Simulation summary

HSEsol predicts that trigonal In6SbAs5 [P31m] (remark: doubtful: it includes the strain energy of another functional's geometry) has a mixing enthalpy with respect to P63mc InSb and P63mc InAs of 7.712 meV per atom.